Computed values

| Crystal | Case | Method | Remark | Result |
|---|---|---|---|---|
| Al-terminated Al3Ti(110) with one Ti atom 4.0 Å below the surface replaced by C | C moves off-site on relaxation | rev-vdW-DF2 | this method missed its lab check on pure metals | substitution energy of C for Ti (C referenced to gas-phase CH4 minus 2 H2, Ti to solid Ti) 4.12 eV |
| Si-terminated PtSi(011) with one Pt atom 4.0 Å below the surface replaced by Ag | lattice constants ordered b < a < c | BEEF-vdW on rescaled rev-vdW-DF2 geometries | the same calculation in rev-vdW-DF2 missed its lab check on pure metals | Ag_Pt defect formation energy with chemical potentials from solid Ag and solid Pt 2.22 eV |
| one boron atom replacing silicon in the outermost plane of the silicon-terminated (111) face of TiSi2 in the C54 structure | crystal axes a, b, c in order of increasing length | RPBE on rescaled rev-vdW-DF2 geometries | the same calculation in rev-vdW-DF2 missed its lab check on pure metals; the clean surface is partly reconstructed | energy change on replacing one silicon atom with boron drawn from gaseous BH3 less 3/2 H2, the removed atom going to solid silicon -0.04 eV; energy change on moving the impurity to this site from an equivalent site 4.4 Å below the surface -0.61 eV |
| B in place of one Ir atom in the top plane of the Ir(100) surface | B relaxes off the site | rev-vdW-DF2 | this method missed its lab check on pure metals; the real surface reconstructs, unlike this one | energy change on replacing one iridium atom with boron drawn from gaseous BH3 less 3/2 H2, the removed atom going to solid iridium -1.26 eV; energy change on moving the impurity to this site from an equivalent site 3.8 Å below the surface -1.94 eV |
| Sn in place of one Si atom 4.5 Å below the Si-terminated CoSi2(111) surface | - | RPBE on rescaled rev-vdW-DF2 geometries | the same calculation in rev-vdW-DF2 missed its lab check on pure metals; the thin clean slab is slightly more stable with its upper planes slid | formation energy of substitutional Sn on the Si site (relative to bulk solid α-Sn and Si) 1.80 eV; energy change on moving the impurity to this site from an equivalent site 6.1 Å below the surface 0.01 eV |
| N substituting for one Si atom at a depth of 1.9 Å in Si-terminated NbSi2(10-12) | N moves off-site on relaxation | r²SCAN+rVV10 on rescaled rev-vdW-DF2 geometries | the same calculation in rev-vdW-DF2 missed its lab check on pure metals | energy change on replacing one silicon atom with nitrogen drawn from gaseous NH3 less 3/2 H2, the removed atom going to solid silicon 2.14 eV; energy change on moving the impurity to this site from an equivalent site 4.1 Å below the surface -1.10 eV |
| substitutional In on the Ni site 4.4 Å below the Ni-terminated δ-Ni2Si(100) surface | lattice constants ordered b < a < c | BEEF-vdW on rescaled rev-vdW-DF2 geometries | the same calculation in rev-vdW-DF2 missed its lab check on pure metals; the clean slab may be magnetic | E_sub (In from InH3(g) − 3/2 H2(g), Ni to FM bulk Ni) 0.64 eV |
| Al-terminated RuAl(100) with one Ru atom 1.3 Å below the surface replaced by Mo | - | RPBE on rescaled rev-vdW-DF2 geometries | the same calculation in rev-vdW-DF2 missed its lab check on pure metals | Mo_Ru defect formation energy with chemical potentials from solid Mo and solid Ru 1.72 eV; energy change on moving the impurity to this site from an equivalent site 4.3 Å below the surface 0.67 eV |
| Ru substituting for one Mo atom 4.0 Å beneath the stepped Mo(321) surface | - | rev-vdW-DF2 | this method missed its lab check on pure metals | Ru_Mo defect formation energy with chemical potentials from solid Ru and solid Mo 0.53 eV |
| one Ge atom filling a single Al vacancy 2.1 Å beneath the Al/Ni-terminated (110) facet of NiAl | - | r²SCAN+rVV10 on rescaled rev-vdW-DF2 geometries | the same calculation in rev-vdW-DF2 missed its lab check on pure metals | Ge_Al defect formation energy with chemical potentials from solid Ge and solid Al 0.96 eV; energy change on moving the impurity to this site from an equivalent site 4.2 Å below the surface -0.14 eV |
| single Ag_Al defect 2.3 Å beneath the Al-terminated (001) surface of θ-CuAl2 | - | rev-vdW-DF2 | this method missed its lab check on pure metals | Ag_Al defect formation energy with chemical potentials from solid Ag and solid Al 0.42 eV; energy change on moving the impurity to this site from an equivalent site 4.7 Å below the surface 0.03 eV |
| Ag substituting for one Cu atom at a depth of 5.4 Å in Cu(100) | - | BEEF-vdW on rescaled rev-vdW-DF2 geometries | the same calculation in rev-vdW-DF2 missed its lab check on pure metals | Ag_Cu defect formation energy with chemical potentials from solid Ag and solid Cu 0.43 eV |
| Ru substituting for one Pt atom at a depth of 4.6 Å in Pt(111) | - | BEEF-vdW on rescaled rev-vdW-DF2 geometries | the same calculation in rev-vdW-DF2 missed its lab check on pure metals | Ru_Pt defect formation energy with chemical potentials from solid Ru and solid Pt 0.05 eV |
| Si-terminated Mo3Si(110) with one Mo atom 1.5 Å below the surface replaced by P | P moves off-site on relaxation | RPBE on rescaled rev-vdW-DF2 geometries | the same calculation in rev-vdW-DF2 missed its lab check on pure metals | energy change on replacing one molybdenum atom with phosphorus drawn from gaseous PH3 less 3/2 H2, the removed atom going to solid molybdenum 0.42 eV; energy change on moving the impurity to this site from an equivalent site 4.1 Å below the surface -0.71 eV |
| MnP-type RhSi(011) slab with one Mo-for-Si substitution 1.4 Å from its Si-terminated surface | lattice constants ordered b < a < c | r²SCAN+rVV10 on rescaled rev-vdW-DF2 geometries | the same calculation in rev-vdW-DF2 missed its lab check on pure metals; a whole plane shifted sideways, so it may depend on the slab's size | Mo_Si defect formation energy with chemical potentials from solid Mo and solid Si 3.36 eV |
| Mo substituting for one Si atom 4.2 Å beneath the Ru/Si-terminated (110) surface of CsCl-type RuSi | - | r²SCAN+rVV10 on rescaled rev-vdW-DF2 geometries | the same calculation in rev-vdW-DF2 missed its lab check on pure metals | Mo_Si defect formation energy with chemical potentials from solid Mo and solid Si 2.30 eV |